Calculated properties

BeSeO4 (space group I-4)
functional: LAK
average volume per atom: 12.9 Å³ per atom

AuAlTe2 (space group #166)
functional: PBE
calculated density: 8.093 g/cm3
mean NN distance: 2.889 Å
unit-cell edge length a: 4.115 Å
unit-cell edge length c: 20.11 Å
Au-site bond length averaged over the 6 nearest neighbours: 2.946 Å

NbReS2Te2 (space group #31)
functional: r2SCAN+D3(BJ)
average volume per atom: 22.2 Å³ per atom

ScTiN2 (space group #123), P4/mmm chemical order, 22% hetero-pairs
functional: PBEsol
average volume per atom: 10.2 Å³ per atom

Y3ScRh4 (space group #229)
functional: PBE
remark: without LO-TO splitting
highest Γ-point phonon frequency: 199 cm-1

SnGePb12 (space group #160)
functional: r²SCAN
N(E) within ~0.4 eV of E_F: 0.260 states/eV per atom

Cu3TeS3Cl (space group #160), strained +3% in shear between [1-100] and [11-20]
functional: PBEsol
mean NN distance: 2.291 Å
shortest Cl–X distance (X in the first shell): 2.422 Å
longest center-to-vertex distance in the Cl coordination polyhedron: 2.431 Å

rutile tin(IV) oxide (space group #136)
functional: PBE+D3
remark: doubtful: it includes the strain energy of another functional's geometry
heat of formation: -1.73 eV atom⁻¹
lab value: formation enthalpy -580.7 kJ/mol (tetragonal, 298 K)